According to r2SCAN, Ti₈Mn₂Co₃Rh₃ (space group I4/mmm) has a calculated E_g of 0.00 eV.

According to PBEsol, SrRhCoSi₂(100) surface (space group I4̄m2) (8.0 Å film) has a calculated E_g of 0.00 eV.

At the HSE06 level, RbKNaSb(110) surface (space group F4̄3m) (8.6 Å film) shows a calculated E_g of 0.67 eV.

At the PBEsol level, the (100) surface of CaPd4Bi2 (space group P42/mnm) (4.0 Å film) shows a calculated E_g of 0.00 eV.